PET-OMAD-S (machine-learned potential) gives the (11-20) face of rhombohedral Ga2NAs [No. 160] (t_film = 5.4 Å) a surface energy of 0.50 J/m². DFT-HSE06 gives the (100) face of orthorhombic ScNiCu [No. 63] (t_film = 5.9 Å) (remark: doubtful: it includes the strain energy of another functional's geometry) a surface energy of 1.56 J/m².